| Crystal | Symmetry | Theory | ΔE_mix vs. Pca21 IrAsTe and Pca21 IrSbTe [meV atom⁻¹] |
|---|---|---|---|
| Ir4SbAs3Te4 | P1 | HSE | 20.36 |